DFT results

## amorphous InGaO_x (In/Ga = 1/1), In atom (bonded to 6 O; to 5 O without the defect; 3.59 Å from the defect) at an O vacancy (charge +2; the missing O was bonded to 1 In and 2 Ga; nearest metals Ga at 1.9 Å, Ga at 2.1 Å, In at 2.4 Å, In at 3.4 Å and In at 3.6 Å)
DFT-r2SCAN results
remark: such values missed their lab check, which had only other elements; a learned potential made the glass
C_Q(¹¹⁵In): -264 MHz
electric field gradient asymmetry parameter: 0.23

## AlSb (space group F-43m) doped with 5.4×10²⁰ cm⁻³ Ge occupying 3.12% of the Al sublattice, non-SOC calculation, ordered array of charge-neutral dopants, undoped r2SCAN+rVV10 cell parameters
LAK on r2SCAN geometries results
remark: not checked against measurements
CBM weight on Ge: 3.6 %
exchange splitting of the conduction band minimum (minority minus majority spin): 0.025 eV